- free-standing (111) slab of nonpolar orthorhombic (Pbcn) Hf0.5Zr0.5O2 with 5 cation layers, indexed on a 4.9 × 5.7 × 5.2 Å cell, Hf and Zr in alternate planes, at +3% biaxial strain, bare: r2SCAN+rVV10 (remark: the same calculation in HSE06 missed its lab check; it may have no barrier to the lower form; only metastable; the k-mesh can miss a band edge) bulk-based ionization potential (IP) of the positive polar face 7.42 eV, bulk-referenced ionization potential of the negatively polarized surface 7.51 eV
- a free-standing (011) film of 8 cation layers cut from polar orthorhombic (Pca21) ZrO2, polar axis c, with 1 × (F⁻ added on the positive face and O replaced by F on the negative face) per 38 Å² cell: r2SCAN+rVV10 (remark: the same calculation in HSE06 missed its lab check; the k-mesh can miss a band edge) bulk-based ionization potential (IP) of the positive polar face 8.49 eV, bulk-referenced ionization potential of the negatively polarized surface 6.53 eV
- Pca2_1 HfO2 (111) slab in vacuum (8 cation layers), polar axis c, with 1 × (F⁻ added on the positive face and O replaced by F on the negative face) per 45 Å² cell: r2SCAN+rVV10 (remark: the same calculation in HSE06 missed its lab check; the k-mesh can miss a band edge) bulk-based ionization potential (IP) of the positive polar face 8.04 eV, bulk-referenced ionization potential of the negatively polarized surface 7.18 eV